Calculations on GeSi3C3Sn (P3m1) (uniaxial strain ∥ [11-20]: +0.8%) with revTPSS yield a DOS within ~0.2 eV of EF of 0.129 states/eV per atom.
With GGA-PBEsol, we obtain for ordered Ta0.5Nb0.5C (P4/mmm) a DOS within ~0.2 eV of EF of 0.332 states/eV per atom.